DFT results

- VRuNiGa (space group I-4m2): DFT-LDA DOS near EF (about ±0.2 eV) 0.897 states/eV per atom, ⟨vF⟩ 1.679 10⁵ m/s
- SnS₂ (space group Fd3̄m, cubic): DD-PBE0 theoretical maximum bandgap in the neighbourhood of the Fermi energy 2.246 eV, theoretical HOMO-LUMO energy gap ΔEHL 2.246 eV; vs measured: SnS2 (hexagonal, P-3m1): band gap 2.3 eV
- Ti₃MoC₃ (space group Cmcm, orthorhombic): r2SCAN meta-GGA lattice parameter a 8.648 angstrom, unit-cell edge length b 8.430 angstrom, cell parameter along the c axis 4.322 angstrom
- Zr2TiNi (space group P4/mmm): MS1 theoretical Eg 0.00 eV
- AgZnGaSe₃ (space group P1, triclinic): GGA-PBEsol mean atomic volume 23.7 Å³ per atom
- CaMg₅La₂ (space group C2/m, monoclinic), neutral V_Mg center (next to 4 Ca and 8 Mg), 32-atom cell, from the pure elements: optB88-vdW (remark: doubtful: it includes the strain energy of another functional's geometry) energy of formation 1.39 eV
- BaBF₅ (space group Pmn2₁, orthorhombic), Ge_B center, 1 in 4: HSE06 hybrid DFT (remark: doubtful) largest atomic spin magnetic moment 0.198 μ_B
- La₂Cr₂CSi₂ (space group I4/mmm, tetragonal): GGA-PBEsol bulk elastic modulus 63 GPa